DFT results

AlGaAs2 in P4/mmm by PBEsol → density 5.572 g/cm³, mean distance to the nearest neighbour 2.636 Å, mean distance from Al to its 6 nearest neighbours 2.638 Å, mean distance from Ga to its 6 nearest neighbours 2.638 Å
Sr4TeSe3 in Pm-3m by PBEsol → density 4.704 g/cm³, mean distance to the nearest neighbour 3.160 Å, lattice constant a 6.319 Å, mean distance from Te to its 6 nearest neighbours 3.160 Å, mean distance from Se to its 6 nearest neighbours 3.160 Å
spinel cadmium aluminum oxide in Fd-3m by PBE → density 5.025 g/cm³, mean distance to the nearest neighbour 1.986 Å, lattice constant a 8.476 Å, mean distance from Al to its 6 nearest neighbours 1.961 Å
NbWMo2Te8 in P-6m2 by rVV10 → density 7.644 g/cm³, mean distance to the nearest neighbour 2.785 Å, lattice constant a 3.631 Å, lattice constant c 28.34 Å, mean distance from W to its 6 nearest neighbours 2.774 Å, mean distance from Nb to its 6 nearest neighbours 2.823 Å
Pb4HfZr3S12 (lead hafnium zirconium sulfide) in Pm by LDA → density 6.231 g/cm³, mean distance to the nearest neighbour 2.548 Å, lattice constant a 8.807 Å, lattice constant b 3.708 Å, lattice constant c 13.59 Å, β of the conventional cell 90.07 °
Ge4Te3S in Pm-3m by PBE → density 5.713 g/cm³, mean distance to the nearest neighbour 2.948 Å, lattice constant a 5.897 Å, mean distance from S to its 6 nearest neighbours 2.948 Å, mean distance from Te to its 6 nearest neighbours 2.948 Å
TaNbO5 (tantalum niobium oxide) in Amm2 by PBE → density 5.956 g/cm³, mean distance to the nearest neighbour 1.940 Å, lattice constant a 3.881 Å, lattice constant b 3.862 Å, lattice constant c 13.16 Å, mean distance from Ta to its 6 nearest neighbours 1.999 Å
B2Al2AsPSb2 in R3m by PBEsol → density 4.432 g/cm³, mean distance to the nearest neighbour 2.188 Å, lattice constant a 3.806 Å, lattice constant c 38.09 Å, mean distance from As to its nearest neighbour 2.084 Å, mean distance from P to its nearest neighbour 1.972 Å
BaSrZrTiO6 in F-43m by PBEsol → density 5.773 g/cm³, mean distance to the nearest neighbour 2.155 Å, lattice constant a 8.089 Å, mean distance from Ti to its 6 nearest neighbours 1.964 Å, mean distance from Zr to its 6 nearest neighbours 2.081 Å
ScTaO4 in P21 by PBEsol → density 7.424 g/cm³, mean distance to the nearest neighbour 2.013 Å, lattice constant a 4.999 Å, lattice constant b 5.059 Å, lattice constant c 5.202 Å, β of the conventional cell 99.71 °
HfZrBr8 (hafnium zirconium bromide) in P2 by r²SCAN+D3(BJ) → density 4.676 g/cm³, mean distance to the nearest neighbour 2.537 Å, lattice constant a 6.542 Å, lattice constant b 7.790 Å, lattice constant c 6.687 Å, β of the conventional cell 108.7 °
Pd2TeSe3 in P21 by PBEsol → density 7.825 g/cm³, mean distance to the nearest neighbour 2.562 Å, lattice constant a 6.258 Å, lattice constant b 6.250 Å, lattice constant c 6.266 Å, β of the conventional cell 90.95 °
Cu2Ga2Se3S in I4/mmm by PBEsol → density 6.431 g/cm³, mean distance to the nearest neighbour 2.549 Å, lattice constant a 5.177 Å, lattice constant c 10.32 Å, mean distance from Se to its 6 nearest neighbours 2.596 Å, mean distance from S to its 6 nearest neighbours 2.557 Å
tetragonal perovskite strontium tin oxide by PBEsol → density 6.367 g/cm³, mean distance to the nearest neighbour 2.162 Å, lattice constant a 5.670 Å, lattice constant c 8.254 Å, mean distance from Sn to its 6 nearest neighbours 2.059 Å [expt.: SrSnO3 (orthorhombic, Pnma): density 6.56 g/cm³ (powder, X-ray density)]